Simulation summary

1. FeB₂ (iron diboride) [Pnma], temperature: 900, doping: 20: scattering in proportion to the density of states in r2SCAN thermopower at 900 K for electron doping of 10²⁰ cm⁻³ in the DOS scattering model -325 μV K⁻¹, Seebeck coefficient α at 900 K for 10²⁰ cm⁻³ hole doping with relaxation time τ ∝ 1/DOS 253 μV K⁻¹